DFT results

Q: What does r²SCAN+rVV10 give for the reaction O-H* + Hf(NMe2)4 → O-Hf(NMe2)3* + HNMe2 (first ligand exchange) on hydroxylated monoclinic ZrO2(-111) with 4.5 bridging OH/nm² (1.33 nm² surface cell)?
A: The R(H-N) in the transition-state geometry, new bond is 1.40 Å, the R(Hf-O) in the transition-state geometry, new bond is 2.27 Å, the d(O–H) at the TS (bond cleaved) is 1.16 Å, the d(Hf–N) at the TS (bond cleaved) is 2.27 Å and the lower bound on the imaginary frequency of the transition state is 703 cm-1.

Q: What does rev-vdW-DF2 give for CH3C(CH2)CH3 transfer from adsorbed Ta(CH3C(CH2)CH3)Cl4 to the Al-terminated Al3Ta(110) surface to leave adsorbed TaCl4?
A: The Ta–C distance in the transition state, breaking bond is 2.38 Å, the transition-state imaginary-mode wavenumber with immobile slab atoms, sign dropped is 243 cm-1, the q_ads(TS), net Bader charge is -1.59 e and the zero-point vibrational energy correction to the forward reaction barrier is 0.00 eV.

Task: estimate the DFT-r2SCAN result for an In atom (bonded to 5 O; 3.84 Å from the defect) at an O vacancy holding one H (charge -1; as H on metal; the missing O was bonded to 1 In, 1 Ga and 1 Zn; nearest metals Zn at 1.5 Å, Ga at 1.9 Å, In at 2.2 Å, Zn at 2.7 Å and In at 3.1 Å) in InGaZnO4 in a low-density amorphous state at 5.24 g/cm³ (remark: such values missed their lab check, which had only other elements; a learned potential made the glass; metals trap two of the electrons, and in HSE06 such forms are almost never as stable as charge +1).
Answer: ¹¹⁵In quadrupole coupling C_Q (eQV_zz/h) 249 MHz and electric field gradient asymmetry parameter 0.27

Q: What does PBEsol + defect scattering theory give for the Si_Al defect in AlRu in Pm-3m (remark: not checked against measurements)?
A: The specific residual resistivity (dilute limit) is 0.473 μΩ cm per at.%.

Q: What does ωB97M-V/SMD//B3LYP-D4 give for the aqueous cleavage of the Si-O bond of Si(OH)3-OSi(OH)3 (a cluster model of SiO2) by F⁻ (3 further explicit waters, etchant at 1 mol/L, associative path) (remark: this method missed its lab check)?
A: The gas-phase electronic contribution to ΔG‡ at 25 °C is 30.2 kJ/mol, the ΔΔG‡_solv (continuum model, 25 °C) is 16.9 kJ/mol, the zero-point energy contribution to the Gibbs free energy of activation at 25 °C is 4.1 kJ/mol, the finite-temperature enthalpy correction to the Gibbs free energy barrier (without ZPVE) at 25 °C is -2.5 kJ/mol and the entropic contribution (−TΔS‡) to the Gibbs free energy of activation at 25 °C is 5.5 kJ/mol.

Task: estimate the ωB97M-V/SMD//B3LYP-D4 result for Ta–O bond breaking mediated by two HF in the Ta2O5 model compound TaO(OH)2-OTaO(OH)2 in water (route starting with metal binding of the new group, in 1 M pre-associated etchant with 3 extra explicit solvent waters) (remark: this method missed its lab check; the metal has fewer neighbors than in many solids, so may react far more easily than its film; the metal may hold too few waters; ωB97M-V's barriers on metals are below measured ones; forms with a further bridge, which can be much lower, were left out).
Answer: gas-phase electronic contribution to ΔG‡ at 25 °C 79.0 kJ/mol, ΔΔG‡_solv (continuum model, 25 °C) -3.3 kJ/mol, zero-point energy contribution to the Gibbs free energy of activation at 25 °C -6.9 kJ/mol, finite-temperature enthalpy correction to the Gibbs free energy barrier (without ZPVE) at 25 °C -4.9 kJ/mol and entropic contribution (−TΔS‡) to the Gibbs free energy of activation at 25 °C 9.4 kJ/mol

Q: What does DFT-r2SCAN give for vacancy-mediated migration of Co in Ti5Si3 in P6_3/mcm (on the Ti sublattice, in a pair with one Ti vacancy) (remark: not checked against measurements; activation energies built on it missed their lab check)?
A: The Em along [001] is 2.62 eV, the upper-bound activation energy for migration in three dimensions is 3.25 eV and the highest saddle-point energy for solute jumps, relative to the most stable solute–vacancy pair is 2.29 eV.

Q: What does DFT-HSE06 give for Zn on Si's site in 4H-SiC in P63mc (4H polytype, charge +1, spin 3/2, on the hexagonal site of Si, about C3v symmetry, nucleus: Si with 4 C at 1.87 to 1.88 Å, 1.87 Å from the atom with the most spin, mean of 3 alike)?
A: The Voronoi spin population of the atom is 0.006 electrons, the net s-electron spin within the atom's projector augmented-wave sphere is -0.002 electrons, the p-orbital spin population in the atom's PAW sphere is -0.003 electrons and the Nd↑ − Nd↓ in the atom's PAW sphere is 0.008 electrons.

Task: estimate the DFT-r2SCAN result for an O atom (bonded to 1 In and 3 Zn; 3.47 Å from the defect) at interstitial H (charge -1; as a hydroxyl; nearest metals Zn at 2.4 Å, Zn at 2.5 Å, In at 2.6 Å, In at 2.6 Å and In at 2.8 Å) in amorphous indium-zinc oxide (1:2 In:Zn) (remark: such values missed their lab check; a learned potential made the glass; it may ionize in a larger cell; metals trap two of the electrons, and in HSE06 such forms are almost never as stable as charge +1; includes a lasting rearrangement of the glass).
Answer: ¹⁷O C_Q -3.03 MHz and electric field gradient asymmetry parameter 0.48

Task: estimate the DFT-HSE06 result for an O vacancy in the near-interface region of SiO2 on polar-face 4H-SiC (a-SiO2/4H-SiC(000-1) C-face, interface 2, 3.8 Å into the a-SiO2, site bonded to 2 Si) (remark: one site in one model; a metastable level; this method missed its lab check; includes rebonding).
Answer: configuration-coordinate difference ΔQ between the +1 and 0 charge states 13.6 amu^½ Å

Task: estimate the r²SCAN+rVV10 result for the reaction O-Hf(OEt)3* + H2O → O-Hf(OH)(OEt)2* + EtOH (co-reactant's ligand exchange; following O-H* + Hf(OEt)4 → O-Hf(OEt)3* + EtOH; the grafted Hf is bonded to one O and one OH of the surface) on hydroxylated α-cristobalite SiO2(101) with 4.9 single silanols per nm² (1.63 nm² surface cell) (remark: not checked against measurements).
Answer: binding energy before reaction (negative if bound) -0.92 eV, energy change on going from the separated reactants to the separated products 0.49 eV, energy of the separated products relative to the separated reactants, at the best site found 0.10 eV, pre-desorption reaction energy, from separated reactants to adsorbed products -0.72 eV and desorption energy of the gaseous product 1.21 eV

Q: What does r²SCAN+rVV10 give for monolayer α-In2Se3 (uniform polarization reversal at fixed lattice, starting with the fourfold metal below and sixfold above, s is the path length over all atoms) (remark: not checked against measurements)?
A: The electrostatic potential step ΔV at path length s = 1.99 Å (upper minus lower vacuum) is -0.56 V, the electrostatic potential step ΔV at path length s = 2.31 Å (upper minus lower vacuum) is -0.30 V and the electrostatic potential step ΔV at path length s = 2.55 Å (upper minus lower vacuum) is 0.00 V.

Task: estimate the LC-ωPBE-D3(BJ)/SMD//B3LYP-D4 result for Si–O bond cleavage in Si(OH)3-OB(OH)2 (a borosilicate glass cluster model) by HF2⁻ in aqueous solution (3 additional explicit water molecules, 1 M etchant, associative mechanism) (remark: this method missed its lab check).
Answer: largest free energy barrier at 25 °C measured from the reactants or any preceding minimum 44.5 kJ/mol and log10 of the pseudo-first-order Eyring rate constant per bond in s⁻¹ at 25 °C and 1 mol/L etchant 5.0

Task: estimate the harmonic transition-state theory on r²SCAN+rVV10//rev-vdW-DF2 result for the reaction Ni(CH3N(CH3)CH2CHN(CH3)CH3)Cl2* → NiCl2* + CH3N(CH3)CH2CHN(CH3)CH3* on Ni-terminated δ-Ni2Si(100) (axes b < a < c) (remark: the same calculation in rev-vdW-DF2 missed its lab check on barriers; the barrier may be far too high, as the path may not begin at the reactant's lowest pose).
Answer: log10 of the forward rate coefficient in s⁻¹ at 200 °C 6.6, log10 of the forward rate coefficient in s⁻¹ at 300 °C 7.6, log10 of the forward rate coefficient in s⁻¹ at 400 °C 8.3 and log10 of the reverse rate coefficient in s⁻¹ per surface site at 300 °C, for unit coverages of the reacting species 3.6

Q: What does harmonic transition-state theory on rev-vdW-DF2 give for scission of chemisorbed SiHF3 into adsorbed SiF3 and adsorbed H on CsCl-type RuSi(110) with Ru/Si termination (remark: this method missed its lab check on barriers; a pose with a barely broken bond is lower; the path may rise further; it probably has a faster way to split; only an estimate, as no saddle converged)?
A: The log10 of the forward rate coefficient in s⁻¹ at 200 °C is 11.8, the log10 of the forward rate coefficient in s⁻¹ at 300 °C is 11.8 and the log10 of the forward rate coefficient in s⁻¹ at 400 °C is 11.9.

Q: What does DFT-r2SCAN give for vacant O site near the boundary between SiO2 and GaN(1-100) (2-coordinated site (all Si) in amorphous SiO2, 3.5 Å away from interface 2) (remark: one site in one model; the same calculation in HSE06 missed its lab check)?
A: The Et − Ev (+2/0), GaN is 1.47 eV.

Q: What does LDA on r²SCAN geometries give for [100](001) slip in CoSi2 in Fm-3m (glide plane in the 1.33 Å interlayer gap) (remark: not checked against measurements)?
A: The unstable stacking-fault energy, relaxed only along the normal is 2066 mJ/m².

Q: What does DFT-r2SCAN give for Si substituting for Ru at the metastable form of the coincidence interface of RuAl(110) with O-terminated α-quartz SiO2(0001) (most stable site, solute coverage 1 atom per 1.26 nm², 10:6 coincidence cell, 0° rotation, SiO2 strained 1.1% and -1%) (remark: an idealized interface, with no sites tried inside the SiO2; the partner has distorted; the clean interface may be only metastable; may not be fully relaxed; the host has moments that may be an artifact; the interface was relaxed in a higher electronic state)?
A: The minimum Si-O distance from the solute is 1.69 Å, the minimum Si-Ru distance from the solute is 2.31 Å, the Bader charge of the silicon solute is 1.27 e and the volume of the Voronoi polyhedron around the Si solute is 14.6 Å^3.

Task: estimate the DFT-r2SCAN result for OsZrSi in Pnma (after r2SCAN structural relaxation, unit cell with b < a < c) (remark: it has a gap, or nearly one, in some functional, so may be no metal).
Answer: ρ₀λ product along a (constant mean free path approximation) 146 ×10⁻¹⁶ Ω m², product of bulk resistivity and electron mean free path for current along b, with constant mean free path 140 ×10⁻¹⁶ Ω m², ρ₀λ product along c (constant mean free path approximation) 127 ×10⁻¹⁶ Ω m² and ρλ product (constant mean free path, from the direction-averaged conductivity) 138 ×10⁻¹⁶ Ω m²

Task: estimate the one-shot HSE06 on r²SCAN+rVV10 orbitals and geometries result for a free-standing α-Al2O3(0001) slab (corundum, R-3c) with 8 cation layers ((a, b, c) = (4.8, 4.8, 13.0) Å for indexing, 2:1 Cl-for-O exchange on both faces, 1 O replaced per face per 20 Å² cell) (remark: not checked against measurements; the k-mesh can miss a band edge).
Answer: electron affinity measured from the bulk EC to the mean of the two surface vacuum levels 2.72 eV

Task: estimate the RPBE on rescaled r²SCAN geometries result for an interstitial boron atom paired with a substitutional phosphorus atom on the copper site in Cu in Fm-3m (108-site cell, d_pair = 4.03 Å, 1 host neighbor in common, CN(B–Cu) = 6) (remark: not checked against measurements; the lone B has another site of nearly the same energy).
Answer: binding energy Eb (positive values indicate an attractive interaction) 0.041 eV

Q: What does B2GP-PLYP-D3(BJ)//ωB97X-D3(BJ) give for SiH2⁻ formation through loss of neutral NiPr2 in DEA to gaseous SiH2(NiPr2) (remark: not checked against measurements)?
A: The thermochemical threshold Eth(0 K) is 1.97 eV.

Q: What does harmonic transition-state theory on optB88-vdW//rev-vdW-DF2 give for the conversion of PtCl2(CO)2* + SiI3* into PtCl(CO)2* + SiClI3* on the Si-terminated PtSi(011) slab (bulk cell with b < a < c) (remark: the same calculation in rev-vdW-DF2 missed its lab check on barriers; a pose with a barely broken bond is lower; the path may rise further; only an estimate, as no saddle converged)?
A: The log10 of the forward rate constant in s⁻¹ at 200 °C, per site at unit coverages is 9.9, the log10 of the forward rate constant in s⁻¹ at 300 °C, per site at unit coverages is 10.5 and the log10 of the forward rate constant in s⁻¹ at 400 °C, per site at unit coverages is 10.9.

Task: estimate the a collision-limit estimate on ωB97M-V//PBE0-D3(BJ) result for the gas-phase reaction ZrFCl3 → ZrCl3 + F (remark: not checked against measurements).
Answer: maximum possible log10 k∞ at 200 °C, k∞ in s⁻¹ -52.5, maximum possible log10 k∞ at 300 °C, k∞ in s⁻¹ -40.4 and maximum possible log10 k∞ at 400 °C, k∞ in s⁻¹ -32.0